- amorphous In-Ga-Zn oxide (In:Ga:Zn = 4:2:3), Zn atom (neighbours O at 1.94, 2.02, 2.03, 2.15 and 2.31 Å; nearest metal In at 2.94 Å; 2.32 Å from the defect) at interstitial H (charge +1; as a hydroxyl; nearest metals Zn at 2.3 Å, In at 2.4 Å, Ga at 2.5 Å, Zn at 2.7 Å and In at 3.0 Å): HSE06 on r2SCAN geometries (remark: such values missed their lab check; a learned potential made the glass; includes a lasting rearrangement of the glass; the sign means little, as η is near 1) ⁶⁷Zn quadrupole coupling constant (C_Q) 18.8 MHz, quadrupole asymmetry parameter η 0.96
- hydroxylated α-quartz SiO2(0001) (9.7 geminal silanols/nm²), etch step (*O)Si(OH)3 + HF(g) → *OH + SiF(OH)3(g) (HF breaking the last Si-O back bond; once the site has reacted with 1 H2O), simulation box with 1.44 nm² in-plane area: r2SCAN+rVV10 length of the newly formed O–H bond in the product 0.98 angstrom
- gas-phase dissociation Ti(NH2)(NMe2)2⁺ → Ti(NH2)(NMe2) + NMe2⁺: ωB97M-V//ωB97X-D3(BJ) (remark: not checked against measurements; a structure keeps a stray imaginary mode; a ground state's spin is unsure; the ion is taken intact, though it has a lower isomer) reaction energy for dissociation at 0 K 6.41 eV
- gas-phase dissociative ionization e⁻ + ZnMe(SH) → ZnMe + SH⁺ + 2 e⁻: PBE0-D3(BJ)//ωB97X-D3(BJ) (remark: not checked against measurements) thermochemical threshold at 0 K 14.00 eV
- gaseous MgF2, name: magnesium difluoride: r2SCAN-D4//ωB97X-D3(BJ) (remark: this method's mean absolute error is over its lab check's limit) vertical ionization energy 12.45 eV
- Ru on Hf's site in amorphous Hf41Si11N48, mean over sites: RPBE on r2SCAN geometries (remark: not checked against measurements; a learned potential made the glass; some hops differ from the host atom's; some hops don't start from their lowest state; sites were chosen for an easy hop of the host's atom) E_b(solute–V_Hf), neighbouring pair, positive for attraction -0.45 eV
- the reaction NH3* → NH2* + H* on Ir(211): harmonic transition-state theory on r2SCAN+rVV10//rev-vdW-DF2 (remark: the same calculation in rev-vdW-DF2 missed its lab check on barriers) log10(k_1/s⁻¹), forward step, T = 200 °C 4.5, log10(k_1/s⁻¹), forward step, T = 300 °C 5.9, log10(k_1/s⁻¹), forward step, T = 400 °C 6.9, log10(k_rev/s⁻¹) at 300 °C, per site at unit coverages -0.7, common logarithm of the reaction probability per molecule striking the surface from the gas at 300 °C 0.0
- short-circuited W(110)/Hf0.5Zr0.5O2(001)/W(110) capacitor with a polar Pca2_1 film, bcc tungsten constrained to the film's in-plane cell, ordered alloy 8 cationic layers thick, one domain, sharp interfaces, 1/6 surplus oxygen per outer-layer cation on the top-electrode side, polarization defined against cubic fluorite and pointing away from that side: RPBE on r2SCAN+rVV10 geometries (remark: not checked against measurements) change in electron barrier height at the top interface relative to the stoichiometric interface -0.02 eV
- attack of OH⁻ on Si(CH2SiH3)2(OH)-CH2SiH3 (a cluster representing SiC or SiCO) with Si–C cleavage in water, associative attack at 1 molar etchant, with 3 more water molecules included explicitly: ωB97M-V/SMD//B3LYP-D4 (remark: this method missed its lab check) gas-phase electronic energy term in the Gibbs free energy barrier ΔG‡ at 25 °C 89.2 kJ/mol, solvation part of ΔG_act (continuum model, T = 25 °C) 29.5 kJ/mol, zero-point correction to the Gibbs free energy barrier at 25 °C -1.9 kJ/mol, thermal enthalpy contribution to the Gibbs free energy of activation at 25 °C -1.7 kJ/mol, entropy term (-TΔS) of the free energy barrier at 25 °C 3.3 kJ/mol
- antifluorite Rh2P: r2SCAN with spin–orbit coupling + Boltzmann transport (remark: the same calculation in r2SCAN missed its lab check) electron-phonon resistivity ρ_e-ph at T = 295 K 3.96 μΩ-cm, electron-phonon resistivity ρ_e-ph at T = 373 K 5.17 μΩ-cm, electron-phonon resistivity ρ_e-ph at T = 673 K 9.70 μΩ-cm
- clean Mo(110), reaction Hf(NMe2)4 → C8H23HfN4* + H* (by C-H scission; Hf(NMe2)4 = tetrakis(dimethylamido)hafnium) at a full inhibitor layer of (dimethylamino)trimethylsilane (bound by SiMe3(NMe2) → SiC5H14N* + ½ H2; 2.0 per nm²), 1.54 nm² of surface per supercell: r2SCAN+rVV10 (remark: an unconfirmed saddle; the inhibitors move aside, over an unknown barrier) transition-state Bader charge of the reacting Mo atom 0.20 e, transition-state Bader charge of the reacting C atom 0.24 e, transition-state Bader charge of the reacting H atom -0.22 e
- electron-attachment-induced cleavage of vapor-phase WHCl5 into neutral WCl5 and the atomic hydrogen anion: r2SCAN-D4//ωB97X-D3(BJ) (remark: not checked against measurements) thermochemical threshold at 0 K 0.76 eV
- the second transition state in the aqueous oxidation of the Si-Sb bond of SiH2(OH)-SbH2 (a cluster model of antimony-doped silicon) by H2O2, 3 further explicit waters, etchant at 1 mol/L, multistep oxidation; at this point: Si-Sb breaks: ωB97M-V/SMD//B3LYP-D4 bond order (Wiberg) of the Si–Sb linkage to the departing fragment 0.20, central Si atomic charge (IAO) 1.30 e, net atomic charge of the leaving Sb from IAO population analysis -0.54 e
- amorphous form of Ga2O3, Ga atom (neighbours O at 1.81, 1.84, 1.85 and 1.91 Å; nearest metal Ga at 3.05 Å; 2.23 Å from the defect) at an O vacancy (charge +1; the missing O was bonded to 3 Ga; nearest metals Ga at 1.9 Å, Ga at 2.2 Å, Ga at 2.6 Å, Ga at 2.7 Å and Ga at 2.9 Å): LAK on r2SCAN geometries (remark: a learned potential made the glass; this form is never the stable one in HSE06) s contribution to the local spin moment in the PAW sphere 0.002 electrons, p-projected spin density integrated over the atomic PAW sphere 0.000 electrons, on-site d spin population (PAW sphere) 0.001 electrons
- Mo on W(110)-supported pseudomorphic bilayer Ta (one adatom): r2SCAN+rVV10 (remark: not checked against measurements; the added element's arrangement is assumed) adatom migration barrier for hopping in the most favorable direction 0.462 eV
- amorphous form of In2O3, O atom (bonded to 4 In; 3.84 Å from the defect) at an O vacancy holding two H (charge 0; as two H on metals; the missing O was bonded to 4 In; nearest metals In at 2.0 Å, In at 2.2 Å, In at 2.3 Å, In at 2.6 Å and In at 3.7 Å): r2SCAN (remark: such values missed their lab check; a learned potential made the glass) C_Q(¹⁷O) -2.40 MHz, quadrupole asymmetry parameter η 0.45
- silicon-doped R3m InGaZnO4 with a dopant concentration of 3.1×10²¹ cm⁻³ (25% of the indium sites), periodically doped crystal, Ga and Zn segregated by layer, neutral dopants, cell held at the pristine r2SCAN size and shape, no spin-orbit interaction: LAK on r2SCAN geometries (remark: not checked against measurements) free electrons per dopant 1
- gaseous SnF(OH), name: fluoro(hydroxo)tin: r2SCAN-D4//ωB97X-D3(BJ) (remark: not checked against measurements) vertical ionization energy 10.40 eV, adiabatic IE 10.03 eV, vertical EA 0.67 eV, adiabatic electron affinity 0.86 eV, vertical detachment energy of the anion 0.95 eV
- free-standing (001) slab of monoclinic (P21/c) HfO2 with 6 cation layers, 2 HCl adsorbed on each surface per 26 Å² cell: r2SCAN+rVV10 (remark: not checked against measurements) average bond length d of surface Cl atoms with 1 cation neighbor 2.53 angstrom, mean QTAIM charge of surface chlorine bonded to 1 cation -0.68 e, average surface M–Cl_2c bond length 2.61 angstrom, mean QTAIM charge of surface Cl with 2 nearest-neighbour cations -0.66 e, average surface M–O_3c bond length 2.06 angstrom, mean QTAIM charge of surface O with 3 nearest-neighbour cations -1.28 e
- isolated W adatom on Cu(100) under 3% biaxial tensile strain: r2SCAN+rVV10 (remark: the adatom is metastable, as it's lower once it enters or rearranges the surface; functionals disagree on its spin) place-exchange energy with a surface atom -1.326 eV
- zinc- and titanium-codoped wurtzite Al0.67Sc0.33N, with 2.08% and 2.08% of cation sites occupied, respectively, fully relaxed, single Al30Sc16TiZnN48 SQS: PBEsol static dielectric constant in the c-plane, strain-clamped 10.23, static relative permittivity ε_r along c at constant strain 14.80
- gaseous Nb(N(CH3)2)Cl4: ωB97X-D3(BJ) molecular dipole moment 5.14 D
- layer-ordered wurtzite AlN with Y on 16.7% of cation sites, all in every second (0001) cation layer, Al40Y8N48 supercell, zero stress: r2SCAN c-axis longitudinal speed of sound under open-circuit conditions 9.41 km/s
- wurtzite AlN in P63mc, Pb on Al's site, charge +1, no free-carrier scattering, 1e20 defects/cm³, averaged over directions: PBEsol (partly with r2SCAN force constants) + T-matrix and Boltzmann transport (remark: the same calculation in r2SCAN missed its lab check on dopants that give free carriers; the defect's scattering is probably a little low; from a small supercell, whose images affect the defect strongly) lattice thermal conductivity at 300 K with defect scattering from force-constant changes only 216 W/(m·K)
- V_O in a stack of (010) m-HfO2 between (001) TiN electrodes, site in the monoclinic-phase HfO2 film with 4 Hf bonds, 9.4 Å from the electrode's outermost plane at interface 2, 9.4×10¹³ cm⁻²: LAK (remark: one site in one model) defect charge state q at the Fermi level of the electrode 0.00 e, change in the electrode's Bader electron count caused by the defect -0.01
- amorphous In-Ga-Zn oxide (In:Ga:Zn = 10:1:1), O atom (bonded to 3 In at 2.02 to 2.09 Å), defect-free, quenched sample 4: LAK on r2SCAN geometries (remark: such values missed their lab check; a learned potential made the glass) C_Q(¹⁷O) 4.48 MHz
- a-TiO2 with a surface OH coverage of 4.1 per nm², tetrakis(dimethylamido)hafnium adsorbed on a full inhibitor layer of 3-hexyne (bound by hexyne + H* → C6H11*; 2.7 per nm²), 1.46 nm² of surface per supercell: r2SCAN+rVV10 (remark: one patch of a glass that a learned potential made) closest H···Ti contact, H of the molecule to Ti of the surface 3.03 angstrom, z(Hf, precursor) − z(top heavy atom, undisturbed layer) 1.1 angstrom, net Bader charge on the adsorbed molecule 0.03 e
- Al3Hf in I4/mmm, Hf_{i}, one host Al atom dislodged from its regular site, D022 ordering: PBEsol + defect scattering theory (remark: not checked against measurements; less reliable, as a host atom has left its site) Tr(Δρ_0)/(3c) (c → 0) 19.7 μΩ cm per at.%
- gas-phase reaction AuMe3(PMe3) → AuMe3 + PMe3: ωB97M-V//PBE0-D3(BJ) (remark: this method missed its lab check) bond strength as the dissociation enthalpy at T = 298 K 176.2 kJ/mol, ΔG_rxn at 298 K and 1 bar 123 kJ/mol, ΔG_rxn at 500 K and 1 bar 86 kJ/mol, ΔG_rxn at 700 K and 1 bar 51 kJ/mol
- Ti(NMe2)4 adsorbed on Si0.5Ge0.5(100)-(2×1), with one H on each dimer atom, 0.82 intact molecules per nm²: r2SCAN+rVV10 (remark: one random arrangement of the alloy) net Bader charge of the adsorbate 0.00 e, VL shift upon adsorption -0.23 eV
- Ga–As bond oxidation in Ga(OH)2(H2O)-AsH2 (GaAs cluster model) by aqueous H2O2, 3 additional explicit water molecules, 1 M etchant, stepwise oxidation: ωB97M-V/SMD//B3LYP-D4 (remark: this method missed its lab check; the change with temperature is unreliable; B3LYP-D4 and ωB97M-V disagree, so the saddle may be misplaced; probably too high, as this functional overestimates saddles with a long O-O bond; the metal has fewer neighbors than in many solids, so may react far more easily than its film; the metal may hold too few waters; ωB97M-V's barriers on metals are below measured ones) ΔG‡ at 80 °C (maximum rise in G from the reactants or any prior minimum) 126.6 kJ/mol, log10 of the pseudo-first-order Eyring rate constant per bond in s⁻¹ at 80 °C and 1 mol/L etchant -5.9
- gas-phase dissociation HfCpBr3⁻ → HfCpBr2⁻ + Br: ωB97M-V//ωB97X-D3(BJ) (remark: not checked against measurements; a ground state's spin is unsure) reaction energy for dissociation at 0 K 4.43 eV